* CaSO (space group Imm2): r2SCAN meta-GGA (remark: doubtful: the cell and its end members may not have kept one structure) energy of mixing ΔE<sub>mix</sub> (reference states: CaO<sub>2</sub> and CaS<sub>2</sub>, both in space group Immm) -82.70 meV atom⁻¹
* HgIrMoNi (space group #139): DFT (PBEsol) average volume per atom 14.8 Å³/atom
* Mg<sub>2</sub>O<sub>8</sub>STe (space group #115): SCAN0 (remark: doubtful: it includes the strain energy of another functional's geometry) energy of mixing ΔE<sub>mix</sub> (reference states: MgSO<sub>4</sub> and MgTeO<sub>4</sub>, both in space group F-43m) 14.91 meV atom⁻¹
* Co<sub>2</sub>CsS<sub>2</sub> (space group #139), (101)-oriented surface, 10.7 Å film: BLYP (remark: doubtful) electron work function 3.48 eV
* Fe<sub>3</sub>Ni<sub>2</sub> (space group #53), (001)-oriented surface, 11.3 Å film: DFT-LDA average DOS within approximately ±0.2 eV of the Fermi level 1.030 states/eV per atom, spin polarization around the Fermi energy -60.71 %, highest spin magnetic moment among all atomic sites 2.701 Bohr magnetons
* Ga<sub>2</sub>NbTa<sub>2</sub> (space group #127), (100)-oriented surface, 6.8 Å film: r2SCAN meta-GGA average DOS within approximately ±0.2 eV of the Fermi level 0.760 states/eV per atom
* NbW2MoS8 (space group Pmm2), Ta substituting for W (site 2 of 2), 1 in 4: rev-vdW-DF2 average DOS within approximately ±0.4 eV of the Fermi level 0.432 states/eV per atom
* TiZn<sub>4</sub>Zr (space group #216), point defect Ti<sub>Zr</sub><sup>×</sup>, 24-atom cell: r2SCAN+D3(BJ) average DOS within approximately ±0.4 eV of the Fermi level 0.413 states/eV per atom, spin polarization around the Fermi energy 2.57 %, total spin moment m<sub>s</sub> of the cell 10.22 Bohr magnetons, highest spin magnetic moment among all atomic sites 1.391 Bohr magnetons
* IrRh<sub>2</sub>Zn (space group #139), (100)-oriented surface, 3.8 Å film: DFT (PBEsol) electron work function 5.03 eV
* Ga<sub>3</sub>GeLa<sub>3</sub> (space group #44), (010)-oriented surface, 6.6 Å film: SevenNet-0 (machine-learned potential) surface energy per unit area 0.86 J m-2
* As<sub>2</sub>S<sub>5</sub> (space group #43), point defect Te<sub>S</sub> (next to 2 As), 10% Te: DD-RSH-CAM+SOC calculated widest DOS gap near the Fermi level E<sub>F</sub> 3.515 eV, calculated E<sub>LUMO</sub> − E<sub>HOMO</sub> 3.515 eV [observed: undoped As2S5 (amorphous): optical gap = 2.2 eV (optical absorption edge)]
* NPdTi<sub>2</sub> (space group #166), point defect V<sub>Pd</sub><sup>×</sup>, 28-atom cell, from the pure elements: SevenNet-0 (machine-learned potential) formation enthalpy 1.81 eV